Computed values

LAK with a full core hole on r2SCAN geometries gives an O atom (neighbours Ga at 1.86 Å (which has 4 O), Zn at 1.91 Å (4 O), Zn at 2.10 Å (5 O), Ga at 2.29 Å (5 O); 2.37 Å from the defect) at an O vacancy (charge +2; the missing O was bonded to 2 In, 1 Ga and 1 Zn; nearest metals Ga at 2.2 Å, Zn at 2.4 Å, In at 2.4 Å, In at 3.0 Å and Zn at 3.4 Å) in amorphous form of InGaZnO4 (1 eV broadening applied, energy calibrant: measured ZnO peak) (remark: not checked against measurements; a learned potential made the glass) a peak absorption cross section at the oxygen K edge (1st peak out of 3) of 1.13 Mb, an O K-edge XAS peak cross-section (peak 2 of 3) of 0.61 Mb and an O K-edge absorption cross section at the 3rd of 3 peaks of 0.64 Mb.